Calculations on trigonal MnTe₂ [P3̄m1] with MS-B86bl yield a density of states within about 0.4 eV of the Fermi level of 0.385 states/eV per atom, a spin polarisation near the Fermi level of 61.37 % and a largest spin moment on one atom of 3.547 μB. In experiments on MnTe2 (pyrite, Pa-3), the ordered moment is 5 μB (for Mn). Calculations on a Mg-for-Ti substitution in cubic TiWMn₄ [F4̄3m] (on 1 of 4 sublattice sites) with DFT-r2SCAN yield a substitution energy of 1.47 eV. With DFT-PBEsol, we obtain for tetragonal LaRuAsO [P4/nmm] a density of states within about 0.4 eV of the Fermi level of 0.308 states/eV per atom. Calculations on the (100) surface of LaCu2GaGe [P4/nmm] (4.2 Å film) with DFT (LDA) (remark: doubtful: it includes the strain energy of another functional's geometry) yield a surface energy of 1.48 J/m2.